DFT results

Compound, Space group, System, Method, Result
Mn1 O4 W1, #2, "neutral antisite Mn on the W sublattice, 36 atoms per supercell", hybrid DFT (HSE06), density of states within about 0.4 eV of the Fermi level 0.000 states/eV per atom; net spin moment of the cell 3 μB; largest spin moment on one atom 4.437 μB
Au2 Ba1 Sn2 Sr1, #44, -, DFT (r2SCAN), density of states within about 0.4 eV of the Fermi level 0.742 states/eV per atom
Mo2 Se6 Zr1, #163, -, optB88-vdW, density of states within about 0.4 eV of the Fermi level 0.556 states/eV per atom
NiAs-type TiS, -, -, PBEsol+SOC, density of states within about 0.4 eV of the Fermi level 0.558 states/eV per atom
Co1 Ni2 Pt3, #12, -, DFT (PBEsol), density of states within about 0.4 eV of the Fermi level 1.315 states/eV per atom; spin polarisation near the Fermi level -37.48 %; largest spin moment on one atom 1.945 μB
Fe4Ir7Ni, P-3m1, -, DFT (PBEsol), density of states within about 0.4 eV of the Fermi level 1.157 states/eV per atom; spin polarisation near the Fermi level 7.57 %; shear modulus (Hill average) 174.0 GPa; Young's modulus (Hill average) 433.3 GPa; elastic constant C11 565.4 GPa; elastic constant C12 168.3 GPa
C1 Hf2 N7 Zr6, #2, -, AM05, density of states within about 0.4 eV of the Fermi level 0.302 states/eV per atom
IrWO5, Amm2, "N substituting for O (next to 2 W), 2.86% N", DFT (r2SCAN), density of states within about 0.4 eV of the Fermi level 0.240 states/eV per atom
C4 Ta3 Ti5, #160, -, r²SCAN+SOC, density of states within about 0.4 eV of the Fermi level 0.604 states/eV per atom
Ca5Bi3, P63/mcm, "Cd substituting for Bi, 1 in 12", HSEsol, density of states within about 0.4 eV of the Fermi level 0.226 states/eV per atom
Cu1 Ru2 Sc3, #123, "Ni atom occupying a Ru lattice site, 12.5% Ni-doped", DFT (PBEsol), density of states within about 0.4 eV of the Fermi level 0.545 states/eV per atom
Cu4 Pd1 Pt4, #139, -, r²SCAN+D3(BJ)-ATM+SOC, density of states within about 0.4 eV of the Fermi level 0.695 states/eV per atom
L12 FePd₃, -, "Bi atom occupying a Fe lattice site, site fraction 1/8", DFT (PBEsol), density of states within about 0.4 eV of the Fermi level 0.985 states/eV per atom; spin polarisation near the Fermi level -46.85 %; net spin moment of the cell 29.89 μB; largest spin moment on one atom 3.324 μB
Co3 Cu2 Y1, #191, "Al atom occupying a Co lattice site, site fraction 1/18", hybrid DFT (HSE06), density of states within about 0.4 eV of the Fermi level 0.274 states/eV per atom; spin polarisation near the Fermi level 11.06 %; net spin moment of the cell 25.5 μB; largest spin moment on one atom 1.886 μB
Mo1 Ta6 W5, #71, "neutral missing Ta atom (next to 2 Mo and 6 W), 24 atoms per supercell", hybrid DFT (HSE06), density of states within about 0.4 eV of the Fermi level 0.695 states/eV per atom
Ga4 Pd3 Pt1 Sr2, #115, "Si atom occupying a Ga lattice site (site 1 of 3), site fraction 1/16", v2-sregTM, density of states within about 0.4 eV of the Fermi level 0.510 states/eV per atom